First-principles data

Task: estimate the r²SCAN result for Rh₂AgSn (Fm3̄m, No. 225).
Answer: real dielectric function ε1(633 nm) -5.5 and ε″(633 nm) 18

Task: estimate the r²SCAN+U shifted to the HSE06 gap result for RbUMoO₆ (Imma, No. 74).
Answer: calculated excess of the optical onset over the energy gap 0.82 eV, direct-transition absorption onset at α = 10 × 10⁴ cm⁻¹ 2.23 eV, optical absorption coefficient for vertical transitions at a wavelength of 589 nm 6.1 per μm and photovoltaic efficiency limit of a 0.5 μm film from direct optical transitions 2.1 %

Task: estimate the r²SCAN result for Mg6Ir5Zn (Cmmm).
Answer: N(EF) with SOC 0.45 per eV per atom and cohesive energy Ec including the spin-orbit interaction 3.94 eV atom⁻¹

Task: estimate the r²SCAN result for YSc2PtAu2In3 (Amm2).
Answer: real dielectric function ε1(633 nm) 2.0 and ε″(633 nm) 23

Q: What does r²SCAN give for MgRu₆Ga₅ (Immm, No. 71)?
A: The total magnetic moment per atom is 0.20 Bohr magnetons per atom.

Q: What does r²SCAN give for La2Ir3PdAl4 (P-4m2)?
A: The real dielectric function ε1(633 nm) is 0.03 and the ε″(633 nm) is 17.

Task: estimate the HSE result for K3Fe2Cl9 (P-3m1).
Answer: max abs(m) in Fe atomic spheres 4.01 μB and max abs(m) in Cl atomic spheres 0.14 μB

Q: What does r²SCAN+rVV10 shifted to the HSE06 gap give for YAlTe₂ (Pm, No. 6)?
A: The static index of refraction (electronic only) is 4.93, the high-frequency dielectric constant ε∞ is 24.4, the refractive index n (λ = 589 nm) is 3.54, the long-wavelength birefringence is 2.769, the birefringence at 589 nm is 1.748 and the direct-transition absorption onset at α = 1 × 10⁴ cm⁻¹ is 0.41 eV.

Task: estimate the r²SCAN+rVV10 result for Mg2InBi2 (P4/mbm).
Answer: number of electrons in occupied 5s states per In atom 1.8, EF-referenced center of mass of the occupied In 5s partial DOS -4.45 eV, number of electrons in occupied 5p states per In atom 1.6, number of electrons in occupied 6s states per Bi atom 1.9, EF-referenced center of mass of the occupied Bi 6s partial DOS -11.04 eV and number of electrons in occupied 6p states per Bi atom 4.0

Task: estimate the r²SCAN+U result for Cu2NiTaO6 (P1).
Answer: total magnetic moment per atom 0.00 Bohr magnetons per atom

Task: estimate the r²SCAN+rVV10 result for ScPaI₆ (C2/m, No. 12).
Answer: effective mass of holes in the [101] direction 2.5 m0 and hole mass along the b-axis 16 m0

Q: What does r²SCAN give for La₄Cu₃In (Pmm2, No. 25)?
A: The avg. Bader charge (La) is 1.11 e, the avg. Bader charge (Cu) is -1.10 e and the avg. Bader charge (In) is -1.13 e.

Q: What does r²SCAN give for Na2Cu3O4 (C2/m)?
A: The energy separation to the next valence band of the same spin is 0.03 eV.

Q: What does r²SCAN give for LaMg₂In₂ (I4/mmm, No. 139)?
A: The width of the hyperbolic frequency range is 0.00 eV and the mean interband ε″ (800–2500 nm) is 36.

Task: estimate the r²SCAN+U result for KNiFe(PO₄)₂ (P2₁/c, No. 14).
Answer: opposite-spin valence band edge below the VBM 0.09 eV and CBM offset between the two spin channels 1.50 eV

Q: What does r²SCAN give for CsKBiO₃ (C2/c, No. 15)?
A: The absorption cross section per unit volume of a small sphere in water from 400 to 700 nm is 2.2 μm²/μm³ and the absorption cross section per unit volume of a small sphere in water from 700 to 1350 nm is 2.1 μm²/μm³.

Task: estimate the r²SCAN+U result for Li₄MnSbO₆ (C2, No. 5).
Answer: number of electrons in occupied 3d states per Mn atom 4.9, occupied Mn 3d band centre relative to the VBM -4.04 eV, number of electrons in occupied 5s states per Sb atom 0.7, occupied Sb 5s band centre relative to the VBM -8.96 eV, number of electrons in occupied 5p states per Sb atom 1.1 and occupied Sb 5p band centre relative to the VBM -5.90 eV

Task: estimate the r²SCAN+rVV10 shifted to the HSE06 gap result for RbMg₂TlBi₂ (P4mm, No. 99).
Answer: static index of refraction (electronic only) 3.72, high-frequency dielectric constant ε∞ 13.9, refractive index n (λ = 589 nm) 4.82, long-wavelength birefringence 0.333, birefringence at 589 nm 1.243 and direct-transition absorption onset at α = 1 × 10⁴ cm⁻¹ 1.15 eV

Q: What does r²SCAN give for Sr₂Ni₂In (C2/c, No. 15)?
A: The absorptive part of the interband relative permittivity at 3 eV is 9.0 and the absorptive part of the interband relative permittivity at 5 eV is 2.9.

Q: What does r²SCAN give for MgHf2ZrN (P4/mmm)?
A: The average Bader volume of Mg is 6.3 Å³, the average Bader volume of Hf is 24.3 Å³, the average Bader volume of Zr is 21.5 Å³ and the average Bader volume of N is 13.4 Å³.

Task: estimate the r²SCAN+U shifted to the HSE06 gap result for La₂CuFeO₆ (C2/m, No. 12).
Answer: calculated excess of the optical onset over the energy gap 0.59 eV, direct-transition absorption onset at α = 10 × 10⁴ cm⁻¹ 1.97 eV, optical absorption coefficient for vertical transitions at a wavelength of 589 nm 57 per μm and photovoltaic efficiency limit of a 0.5 μm film from direct optical transitions 15.7 %

Q: What does r²SCAN give for SrAgGa₂Ge (Imm2, No. 44)?
A: The cell volume per atom is 21.2 Å^3/atom.

Task: estimate the r²SCAN result for SrPaO₂N (I4/mcm, No. 140).
Answer: distance between the nearest protactinium and nitrogen atoms 2.17 Å, distance between the nearest protactinium and oxygen atoms 2.24 Å and distance between the nearest strontium and oxygen atoms 2.63 Å

Task: estimate the r²SCAN result for La₆IrIn₂ (P6̄2m, No. 189).
Answer: cell volume per atom 32.1 Å^3/atom

Q: What does r²SCAN give for Ca₅Pd₄ (Pnma, No. 62)?
A: The enthalpy of formation is -0.64 eV atom⁻¹.

Q: What does r²SCAN give for KAgZrS₃ (P2₁/m, No. 11)?
A: The formation energy relative to the convex hull is 0.0 meV per atom, the cohesive energy per atom is 4.43 eV atom⁻¹ and the mass per unit volume is 3.89 g/cc.

Q: What does r²SCAN shifted to the HSE06 gap with spin–orbit coupling give for SrBiBS₄ (C2/m, No. 12)?
A: The static index of refraction (electronic only) is 2.64, the high-frequency dielectric constant ε∞ is 6.98, the refractive index n (λ = 589 nm) is 2.98, the long-wavelength birefringence is 0.457, the birefringence at 589 nm is 0.777 and the direct-transition absorption onset at α = 1 × 10⁴ cm⁻¹ is 2.39 eV.

Task: estimate the r²SCAN+rVV10 result for BaAu₃Sb (Cmcm, No. 63).
Answer: plasma frequency ωp 2.27 eV, root-mean-square Fermi velocity 4.12 ×10⁵ m/s, λ × ρ0 42.4 ×10⁻¹⁶ Ω m², lowest plasma frequency ωp 2.18 eV, max. plasma freq. 2.37 eV and electrical resistivity times electron mean free path (ρ·λ) for transport along the best axis 40.1 ×10⁻¹⁶ Ω m²

Task: estimate the r²SCAN result for HfTi₂NiIr₂Al₃ (Amm2, No. 38).
Answer: cell volume per atom 15.3 Å^3/atom

Q: What does r²SCAN give for Zr₃CN₂ (P3̄m1, No. 164)?
A: The absorption cross section per unit volume of a small sphere in water from 400 to 700 nm is 40 μm²/μm³ and the absorption cross section per unit volume of a small sphere in water from 700 to 1350 nm is 2.4 μm²/μm³.

Q: What does r²SCAN give for YScRuRh (P4mm, No. 99)?
A: The unscreened Drude plasma frequency ħω_p is 5.56 eV, the lowest unscreened intraband plasma energy over electric-field directions is 5.46 eV, the energy of the lowest-lying plasmon is 10.97 eV, the localized surface plasmon resonance quality factor −ε1/ε2 at 633 nm is 0.20, the solar absorptivity of the opaque material is 41 % and the daylight transmittance of a 10 nm film is 37 %.

Task: estimate the r²SCAN with spin–orbit coupling result for C₇H₁₄Br₂O₃ (Pmn2₁, No. 31).
Answer: SOC-induced valence-band spin splitting 0.00 meV and spin splitting ΔCB 3 meV